Computed values

At the r2SCAN+U level, CaNiScO4 (Pc) shows a largest atomic moment of 1.65 μB, a magnetisation of 0.15 T and a lead of parallel spins over the best other order of 3 meV per magnetic atom.
According to r²SCAN, Sr<sub>2</sub>Ge<sub>2</sub>Si (I4<sub>1</sub>22, no. 98) has an energy of formation of -0.55 eV/atom.